Computed values

Ca3ErPd4 [Im-3m], spin-orbit: if heavy / phonons alone in r²SCAN, at 300 K / phonon-limited electrical resistivity at room temperature: 8.37 μΩ-cm / conduction-electron mean free path at room temperature calculated with r2SCAN plus any correction for spin-orbit interaction: 23.9 nm
Ti3VC3N [R3m], spin-orbit: if heavy / phonons alone in r²SCAN, at 300 K / phonon-limited electrical resistivity at room temperature: 34.13 μΩ-cm / conduction-electron mean free path at room temperature calculated with r2SCAN plus any correction for spin-orbit interaction: 4.3 nm
Fe11Co5 [Pm-3m] / phonons alone in PBEsol, with the spins held in order, at 300 K / phonon-limited electrical resistivity at room temperature: 3.43 μΩ-cm / phonon-limited electron mean free path at room temperature: 42.4 nm
CoNiPt2 [P4/mmm] / phonons alone in PBEsol, with the spins held in order, at 300 K / phonon-limited electrical resistivity at room temperature: 4.26 μΩ-cm / phonon-limited electron mean free path at room temperature: 30.6 nm
Mn3Ga2Al [P4/mmm] / phonons alone in PBEsol, with the spins held in order, at 300 K (remark: relaxed again to a c axis 7% shorter than its try's) / phonon-limited electrical resistivity at room temperature: 18.95 μΩ-cm / phonon-limited electron mean free path at room temperature: 9.1 nm
Y5Mg4Ru4 [I4/mmm], spin-orbit: if heavy / phonons alone in r²SCAN, at 300 K / phonon-limited electrical resistivity at room temperature: 10.26 μΩ-cm / conduction-electron mean free path at room temperature calculated with r2SCAN plus any correction for spin-orbit interaction: 14.3 nm
Sc6GeS3 [C2/m], spin-orbit: if heavy / phonons alone in r²SCAN, at 300 K / phonon-limited electrical resistivity at room temperature: 43.41 μΩ-cm / conduction-electron mean free path at room temperature calculated with r2SCAN plus any correction for spin-orbit interaction: 4.9 nm
ZrTiIr [I4mm], spin-orbit: if heavy / the Boltzmann equation for a metal (on r²SCAN's electron-phonon coupling, with PBEsol's spin-orbit correction) / phonon-limited electrical resistivity at room temperature: 18.50 μΩ-cm / lowest principal value of ρ_e-ph at room temperature from r2SCAN with any correction for spin-orbit interaction: 16.18 μΩ-cm / resistivity along the most resistive direction divided by that along the least resistive (r²SCAN, any spin-orbit correction included): 1.60 / conduction-electron mean free path at room temperature calculated with r2SCAN plus any correction for spin-orbit interaction: 8.8 nm / r2SCAN Drude scattering time τ of electrons at room temperature, including any SOC correction: 17.6 fs / ρ(300 K) for 8 nm × 8 nm wire (r2SCAN, SOC-corrected where applicable): 34.2 μΩ-cm